We ran r²SCAN on a dilute Ag dopant in Hf5 N6 Zr1 in C2/m and found that its heat of solution of Ag is 2.14 eV, its heat of solution of Ag at saturation is 2.14 eV and its change of volume by one atom of Ag is 2.6 Å³.
When Al1 Na1 Te2 in I4/mcm is calculated with derived from HSE06, and from the study of doping limits (r2SCAN+rVV10, against HSE06's band edges), the span between the two doping limits is 1.72 eV.